Computed values

ZrAgCu<sub>2</sub>LiSe<sub>4</sub> (P-42m, no. 111) / HSE06 / volume: 23.6 Å³/atom